Simulation summary

crystal, space group, theory, remark, mean altermagnetic spin-splitting energy calculated with the HSE06 hybrid functional [eV]
NaRuO2F2, "P-421m, tetragonal", a study of an altermagnet's splitting in HSE06 (with r2SCAN's k-mesh correction), from a coarse k-mesh, 0.155
terbium orthoferrite, "R3c, rhombohedral", DFT-HSE06, -, 0.035
ZnMnO2, "Pna21, orthorhombic", DFT-HSE06, -, 0.013
Tb6OsO12, R-3, a test of r2SCAN's magnetic order (no splitting calculated), not an altermagnet, 0.000
ytterbium borate, "R-3c, rhombohedral", a test of r2SCAN's magnetic order (no splitting calculated), "not an altermagnet, but too close in energy to one to be ranked", 0.000
MnTeCl6, "Pnn2, orthorhombic", a test of r2SCAN+rVV10's magnetic order (no splitting calculated), -, 0.000
Cu(SO2)4(AsF6)2, "P21/c, monoclinic", a test of r2SCAN+rVV10's magnetic order (no splitting calculated), "not an altermagnet, but too close in energy to one to be ranked", 0.000
CrVO4-type ferric vanadate, -, a test of r2SCAN+U's magnetic order (no splitting calculated), -, 0.000
GaV2O4, "P2/c, monoclinic", a test of r2SCAN+U's magnetic order (no splitting calculated), not an altermagnet, 0.000
V2As2O7, I41md, a study of an altermagnet's splitting in HSE06 (with r2SCAN+U's k-mesh correction), from a coarse k-mesh, 0.008
BiFe2SbO6, "R3, rhombohedral", a test of r2SCAN+U's magnetic order (no splitting calculated), not an altermagnet, 0.000
Cr3Nb2WO12, I41md, a test of r2SCAN+U's magnetic order (no splitting calculated), -, 0.000
Cu3Be2O5, P42/mmc, a study of an altermagnet's splitting in HSE06 (with r2SCAN+U's k-mesh correction), from a coarse k-mesh, 0.334
cobalt bromide, "Pna21, orthorhombic", DFT-HSE06, -, 0.022
Ti2TaO6, "C2/m, monoclinic", a test of r2SCAN+U's magnetic order (no splitting calculated), not an altermagnet, 0.000
Cs2FeVS4, "F222, orthorhombic", DFT-HSE06, -, 0.075
Cu3InO6, "Cmmm, orthorhombic", a test of r2SCAN+U's magnetic order (no splitting calculated), "not an altermagnet, but too close in energy to one to be ranked", 0.000
Cu2CrO5, I41/a, DFT-HSE06, -, 0.103
La11V12O36, "P1, triclinic", a test of r2SCAN+U's magnetic order (no splitting calculated), not an altermagnet, 0.000
MgVO2, "Fd-3m, cubic", a test of r2SCAN+U's magnetic order (no splitting calculated), not an altermagnet, 0.000
CsVS2, I4122, a test of r2SCAN+rVV10's magnetic order (no splitting calculated), "not an altermagnet, but too close in energy to one to be ranked", 0.000
AgPdF3, "R-3c, rhombohedral", DFT-HSE06, -, 0.020
Li2NiCoO4, "C2/c, monoclinic", DFT-HSE06, -, 0.079
Cs3Mn3InAsF9, I-42m, DFT-HSE06, -, 0.137